## ThB₁₂ (thorium dodecaboride) in Fm3̄m, cubic, P = 5 GPa
SevenNet-l3i5 (machine-learned potential) results
lowest zone-center optical phonon frequency (negative if imaginary): 159.7 cm^-1

## zinc blende iron mononitride in F4̄3m, cubic, uniaxially strained by +1.6% along [110], zero transverse strain
optB88-vdW results
lowest zone-center optical phonon frequency (negative if imaginary): 618.4 cm^-1